First-principles data

NbTiCN (P4mm, No. 99) by MACE-MPA-0 (machine-learned potential) -> energy of formation -1.07 eV/atom
AlGa3Mg2O8 (R3m, No. 160) by HSE06 -> computed band gap 4.99 eV
Ca2In (I4/mmm) by PET-MAD-S 1.6 (machine-learned potential) -> energy of formation -0.39 eV/atom
wurtzite magnesium telluride, +1.5% shear deformation between [11-20] and [1-100] by HSE06 -> computed band gap 3.27 eV; vs observed: unstrained MgTe (β, wurtzite, P63mc): band gap = 3.49 eV (direct)
Mn2CaAs2 (P-3m1, No. 164), +2% equibiaxial strain in (0001) by r2SCAN+SOC (remark: not the ground state) -> net moment 1.98 μB/atom
Si3C (R3m, No. 160), at 5 gigapascals by PBEsol -> density of states within about 0.2 eV of the Fermi level 0.233 states/eV per atom, mean Fermi velocity 8.734 10⁵ m/s, Drude plasma energy (mean over directions) 6.081 eV, Drude plasma energy (in the basal plane) 6.298 eV, Drude plasma energy (along c) 5.621 eV, resistivity times mean free path, ρλ (mean over directions) 12.41 10⁻¹⁶ Ω m²
ordered Sn0.25Ge0.75S2 (P1, No. 1) by r²SCAN -> static permittivity 8.5
AlCuRu4Mo2 (R-3m, No. 166) by PBEsol -> volume 13.7 Å³/atom
Mg2K2AsP (P4mm, No. 99), 1:1 superlattice by PET-OMAD-S (machine-learned potential) -> shear modulus (Hill average) 19.37 GPa, Young's modulus (Hill average) 47.41 GPa, highest zone-centre vibration of the computed cell 316.4 cm⁻¹, Poisson's ratio (Hill average) 0.224, longitudinal speed of sound in a polycrystal 4.635 km/s, transverse speed of sound in a polycrystal 2.765 km/s
BiSc4Sb3 (Cmmm, No. 65) by r²SCAN -> volume 25.9 Å³/atom
Ga2O3 (Pbcn), -0.5% biaxial strain in the (010) plane by HSE06 -> longest distance from Ga to its first shell of neighbours 2.119 Å, strain normal to the (010) plane 0.360 %
PbFCl-type barium hydride chloride by PBEsol -> highest zone-centre vibration of the computed cell 888.8 cm⁻¹
ordered PdAl0.75In1.25 (P-43m, No. 215) by r²SCAN -> volume 20.2 Å³/atom
Ta2MoAlN2 (P4/nmm) by PET-MAD-S 1.6 (machine-learned potential) -> shear modulus (Hill average) 115.4 GPa, Young's modulus (Hill average) 296.3 GPa, elastic constant C11 409.5 GPa, elastic constant C12 217.1 GPa, elastic constant C13 174.1 GPa, elastic constant C33 233.2 GPa
magnesium germanium diarsenide (Pna2_1, No. 33) by DD-r2SCANH -> computed smallest direct gap 1.764 eV
Al4Co4SiGe (C2/m, No. 12) by PET-OMat-S (machine-learned potential) -> volume 13.3 Å³/atom